- cesium lithium rhodium chloride (Cs<sub>2</sub>LiRhCl<sub>6</sub>) (P-3m1, no. 164): r2SCAN+rVV10 cell volume per atom 26 Å3/atom